First-principles data

Calculations on Ag2GaBSe4 in I-4 with r²SCAN+D3(BJ) yield an effective mass of electrons of 0.13 m_0.
With r²SCAN, we obtain for Zn4SSe2Te in Pmm2 an effective mass of electrons of 0.14 m_0.
With r²SCAN, we obtain for BaSrSi in F-43m an effective mass of electrons of 1.14 m_0.
Calculations on Pb₄Se₂TeS in Cm, No. 8 with GGA-PBEsol (remark: doubtful) yield an effective mass of electrons of 0.11 m_0.
Calculations on K4Pt2Se3S in C2 with r²SCAN yield an effective mass of electrons of 0.60 m_0.
With GGA-PBEsol, we obtain for Na₂AgCuTe₂ in P6̄m2, No. 187 (remark: doubtful: the gap is so narrow that the bands may be inverted) an effective mass of electrons of 0.05 m_0.
Calculations on Be₂Zn₂S₃Se in Pm, No. 6 with GGA-PBEsol yield an effective mass of electrons of 0.53 m_0.
Calculations on Mg₄SnGeO₈ in P3m1, No. 156 with SCAN+rVV10 yield an effective mass of electrons of 0.38 m_0.